{"formula": "α-cristobalite SiO₂(101) surface with 4.9 single silanol groups per nm²", "case": "band of the Si-O stretch of OH bonded to Si (mixed with the bend of OH bonded to Si; motion of the slab's own bonds; 8 modes per cell) at the reacting site before the step In-O-H* + HfCl4 → In-O-HfCl3* + HCl (earlier: InMe3 binds at O-H and loses Me as CH4, then H2O replaces the grafted group's Me with OH, releasing CH4 (twice)), 1.6 nm² cell", "xc": "DFT-PBEsol", "remark": "such values missed their lab check in r2SCAN+rVV10", "mean harmonic wavenumber weighted by IR intensity [cm^-1]": 938}